| Crystal | Symmetry | Case | Functional | Remark | Result | measured |
|---|---|---|---|---|---|---|
| InZr3 | P6_3/mmc | Cd_In (site 2 of 2), 1 out of 8 | HISS | - | density of states within about 0.4 eV of the Fermi level 0.724 states/eV per atom | - |
| LaCuOTe | P4/nmm | neutral O vacancy, 32-atom cell, from the pure elements | r2SCAN+D3(BJ) | - | formation energy 6.70 eV | - |
| C15 Cr2Nb | Fd-3m | Si_Cr, 1 out of 16 | r2SCAN | - | lattice constant a 6.910 Å; mean distance from the doped site to its 6 nearest neighbours 2.482 Å; change in volume per atom -0.153 % | - |
| Sr2Ga3 | C2/c | Ge substituting for Ga (site 3 of 3), 1 in 18 | LDA | doubtful: it includes the strain energy of another functional's geometry | substitution energy -0.62 eV | - |
| ordered Si1.5Ge0.5C | Pmn2_1 | (110) facet, t_film = 8.9 Å | PBEsol | - | density of states within about 0.2 eV of the Fermi level 0.209 states/eV per atom | - |
| FeHfGe | I4/mmm | (001) facet, t_film = 6.6 Å | optB86b-vdW | - | net magnetic moment 0.57 μB per atom | - |
| HfSc3C2Sb2 | P3m1 | (11-20) facet, t_film = 5.1 Å | PBEsol | - | surface energy 1.79 J/m² | - |
| Ti4Hf3N7 | I4mm | Zr_Ti (site 4 of 4), dopant: Zr, 12.5% | r2SCAN+SOC | - | density of states within about 0.4 eV of the Fermi level 0.384 states/eV per atom | - |
| RbFrO4 | C2/m | - | HSEsol | - | calculated band gap 0.00 eV | - |
| Sn2Nb | I4/mcm | - | SCAN+rVV10 | - | calculated band gap 0.00 eV | Sn2Nb (Fddd): band gap = 0 eV (a metal, no gap) |
| AlB2-type ZrB2 | P6/mmm | V substituting for Zr, 1 in 8 | rev-vdW-DF2 | doubtful: it includes the strain energy of another functional's geometry | substitution energy 1.76 eV | - |
| ordered Mg0.2Cd0.2Zn0.6Te | Cm | - | PBEsol | - | volume 30.1 Å³ per atom | - |
| PbCo11Si4 | Pm-3m | - | r2SCAN | doubtful | orbital moment of the most magnetic element 0.043 μB | - |
| A15 PtTi3 | - | Co_Pt, 1 out of 8 | SevenNet-0 (machine-learned potential) | - | substitution energy 2.00 eV | - |
| ordered Mg0.5Hg0.5Se | Pmn2_1 | v_Mg×, supercell size: 32 atoms, reference: pure elements | MACE-MPA-0 (machine-learned potential) | - | formation energy 3.35 eV | - |
| YB | R-3m | - | r2SCAN | - | lattice constant a 3.347 Å; lattice constant c 21.32 Å | - |
| MoSCl3 | P-1 | P substituting for S, 1 in 8 | HSE06+D3(BJ) | doubtful | calculated widest gap near the Fermi level 1.415 eV | - |
| Ca5As3 | P6_3/mcm | Na_Ca (14-fold site), 1 out of 20 | GAM | doubtful: it includes the strain energy of another functional's geometry | substitution energy 0.73 eV | - |
| Ga2LaGe2 | P-3m1 | (11-20) facet, t_film = 6.6 Å | LDA | - | work function 3.85 eV | - |
| PtNi2CuAl4 | P4mm | (110) surface, 6.2 Å film | HSE06 | - | work function 4.87 eV | - |
| BiY4Te3 | I4/mmm | - | MACE-MPA-0 (machine-learned potential) | - | formation energy -1.24 eV per atom | - |
| Y2RhGa3 | - | (10-10) film, about 14 Å thick (on the ordered crystal's own axes), with Al for the outermost Ga | HSE06 | - | calculated band gap 0.00 eV | - |
| Mg3Ag2Y2 | C2/m | - | SG4 | - | density of states within about 0.4 eV of the Fermi level 0.662 states/eV per atom | - |
| AlNaP2Se6 | - | As_P in a sheet, dopant: As, 7.14% | r2SCAN | - | calculated widest gap near the Fermi level 2.378 eV; calculated gap between filled and empty levels 2.378 eV | - |
| CdAg2SiS4 | I-42m | (100) facet, t_film = 11.0 Å | HSE06 | - | electron affinity 4.71 eV | - |
| InTi3 | Pm-3m | - | PBEsol | doubtful | mean Fermi velocity 2.009 10⁵ m/s | - |
| Zn2CuRu | C2/m | v_Ru×, supercell size: 36 atoms, reference: pure elements | r2SCAN+rVV10 | doubtful: it includes the strain energy of another functional's geometry | formation energy 1.17 eV | - |
| ZnMoZrHf | F-43m | (110) facet, t_film = 9.3 Å | r2SCAN+SOC | doubtful: it includes the strain energy of another functional's geometry | surface energy 1.96 J/m² | - |
| Y4SiAsS2 | P2/m | Sn_Si, 1 out of 4 | PET-OMAD-S (machine-learned potential) | - | substitution energy 0.55 eV | - |
| SnAg2Au | I-4m2 | Cd_Au, 1 out of 8 | PBEsol | doubtful | substitution energy 0.47 eV | - |
| ordered Mg0.125Zn0.875O | I-42m | P_O (next to 4 Zn), 1 out of 16 | HSE06 | doubtful | calculated widest gap near the Fermi level 0.488 eV; net spin moment of the cell 1 μB; largest spin moment on one atom 0.301 μB | - |
| CdGePAs | Cc | (010) facet, t_film = 12.4 Å | HSE06 | - | calculated band gap 1.41 eV | - |